First-principles data

We ran revPBE on HfWTiC3 in P3m1, No. 156 (same cell size and shape as HfWVC3) and found that its density of electronic states g(E) within roughly 0.2 eV on either side of the Fermi level is 0.249 states/eV per atom.